Compound & Space group & Case & Functional & Remark & Result \\
\hline
Mg$_{32}$C$_{15}$P & Im$\bar{3}$m & - & r²SCANh & - & theoretical bandgap 0.00 eV \\
V$_4$SiC$_3$ & P6$_3$/mmc & - & r2SCAN meta-GGA & - & magnetic moment 0.00 Bohr magnetons per atom \\
PtCd7Sb16 & I222 & (121) surface & r²SCAN+rVV10 & perhaps lowered by a distortion & specific surface energy 0.41 J/m² \\
Cu7Ag & Fm-3m & interstitial F & r2SCAN meta-GGA & - & binding energy E$_b$ of one inserted F atom 0.85 eV; relaxation volume Ω$_{rel}$ of an interstitial fluorine atom 15.3 Å³; M$_{tot}$(host cell + one F atom) − M$_{tot}$(host cell) 0.00 μB \\
YPd$_5$Te & P4/mmm & - & r2SCAN meta-GGA & - & G-modulus 35 GPa; Young's modulus E 96 GPa \\
Ho2PtGa8 & P4/mmm & (113) surface & RPBE & - & DFT-RPBE adsorption energy E$_{ads}$ of N -0.18 eV \\
Ga$_2$AlN$_3$ & Cmc2$_1$ & - & r2SCAN meta-GGA & - & G-modulus 120 GPa; Young's modulus E 300 GPa \\
Ba8PbZn15O24 & Fmm2 & (111) surface & r2SCAN meta-GGA & - & specific surface energy 0.70 J/m² \\
AuSiP & R3m & - & r2SCAN meta-GGA & - & mean atomic volume 20.3 Å3/atom \\
ordered Mg$_{0.875}$Cd$_{0.0625}$Zn$_{0.0625}$O & P4/mmm & - & DD-RSH-CAM with spin-orbit coupling & - & theoretical bandgap 6.48 eV \\
Zn16CrW7O32 & C2 & - & r²SCAN+U & - & density 6.57 g/cc; energy relative to competing phases 197 meV per atom; N(E$_F$) 0.14 per eV per atom \\
Y$_4$Hf$_4$ON$_7$ & R3m & spin-unpolarized & r2SCAN meta-GGA & - & density 9.56 g/cc; cohesive energy E$_c$ 6.97 eV atom⁻¹; N(E$_F$) 0.217 per eV per atom \\
Ho$_2$InSe & P4/nmm & (001) surface & r2SCAN meta-GGA & - & WF 4.68 eV \\
LuTaN$_2$ & P6$_3$/mmc & neutral N-site vacancy (VN) & r²SCAN with the RPA's correction & - & N vacancy formation energy with RPA correction 4.46 eV \\
ordered Zr$_{0.75}$Ti$_{0.25}$Ta$_2$N$_4$ & Amm2 & (100) surface & r2SCAN meta-GGA & - & WF 4.27 eV \\
MgV47N24 & Cm & - & r2SCAN meta-GGA & - & density 6.13 g/cc; energy relative to competing phases 16 meV per atom; cohesive energy E$_c$ 5.74 eV atom⁻¹; N(E$_F$) 0.49 per eV per atom \\
Ag8BAs7Se16 & P-1 & - & r²SCANh & - & mean atomic volume 23.3 Å3/atom \\
CoMn$_2$Ti$_2$S$_8$ & C2/m & - & r2SCAN meta-GGA & - & maximum magnetic moment on an individual atom 3.50 μB; μ_0M_s 0.46 T; unsigned degree of spin polarisation at E$_F$ 100 %; energy advantage of parallel spin alignment over the best alternative arrangement 11 meV per magnetic atom \\
K2B2Se7 & C2/c & - & r2SCAN meta-GGA & - & G-modulus 9 GPa; Young's modulus E 23 GPa \\
Ca$_9$Sn$_3$O$_2$ & P$\bar{3}$m1 & (0001) surface & r2SCAN meta-GGA & on (0001), N next to Ca, H to Ca and Sn & kinetic barrier to dissociation of surface-bound NH$_3$ with the r2SCAN meta-GGA 0.63 eV; DFT-r2SCAN transition-state energy for bond cleavage in NH$_3$ -0.4 eV; r²SCAN co-adsorption energy of adjacent NH$_3$ fragments -1.61 eV \\
Cd$_2$SiTe$_4$ & I$\bar{4}$ & - & r2SCAN meta-GGA & - & ΔE$_f$ -0.36 eV atom⁻¹ \\
Zr$_4$N$_5$ & C2/m & (201) surface, slab: large & RPBE & - & DFT-RPBE adsorption energy E$_{ads}$ of H -0.39 eV \\
Ni$_3$Zn$_{22}$ & C2/m & (110) surface & RPBE & relaxed again to a volume 9% larger than its try's & adsorption energy of CO calculated with the RPBE functional -1.16 eV \\
Pb$_3$Ti$_2$O$_7$ & Cmc2$_1$ & (100) surface & r2SCAN meta-GGA & on (100), nearest to O & dissociative adsorption barrier of gas-phase H$_2$ (r2SCAN) 0.752 eV; DFT-r2SCAN transition-state energy for bond cleavage in H$_2$ 0.75 eV \\
YAl2N3 & Cmc21 & interstitial As & the study of a defect (r²SCAN, against HSE06's band edges) & - & defect formation energy for a midgap Fermi level, minimized over the allowed atomic chemical potentials 5.51 eV; ΔE$_f$ of the interstitial (E$_F$ at mid-gap, μ of the pure element) 4.77 eV \\
Ni12Pt2Si7 & P-6 & neutral Pt vacancy & GGA-PBEsol & - & change in net magnetic moment per vacancy 0.00 μB \\
MnCo$_5$Ga$_2$ & R$\bar{3}$m & - & r2SCAN meta-GGA & - & magnetic moment 1.27 Bohr magnetons per atom \\
CsYHgTe$_3$ & Cmcm & (010) surface & r²SCAN+rVV10 & - & E$_{vac}$ − E$_{VBM}$ 2.92 eV \\
ordered Hg$_{0.25}$Cd$_{0.75}$ & P6$_3$/mmc & - & r²SCAN+rVV10 & - & density 10.33 g/cc; energy relative to competing phases 4 meV per atom; cohesive energy E$_c$ 1.19 eV atom⁻¹; N(E$_F$) 0.28 per eV per atom \\
Ta11In4 & P2/m & - & r2SCAN meta-GGA & - & G-modulus 85 GPa; Young's modulus E 221 GPa \\
LaEu$_4$O$_5$ & I4/mmm & - & r2SCAN meta-GGA & - & G-modulus 66 GPa; Young's modulus E 166 GPa \\
Sr$_3$Pd$_4$As$_4$ & Pmmm & - & r2SCAN meta-GGA & - & density 6.89 g/cc; energy relative to competing phases -2 meV per atom; cohesive energy E$_c$ 4.01 eV atom⁻¹; N(E$_F$) 0.31 per eV per atom \\